Computed values

Within rev-vdW-DF2, F loss from SiFI* to give SiI* and F* on the Si-terminated (210) facet of HfSi (axis convention b < c < a) is found to have a F-Si bond length in the transition state (breaking bond) of 2.32 Å, a magnitude of the imaginary frequency at the transition state in the rigid-slab approximation of 162 cm-1, a q<sub>ads</sub>(TS), net Bader charge of -0.88 e and a ZPE correction to the forward barrier of -0.03 eV.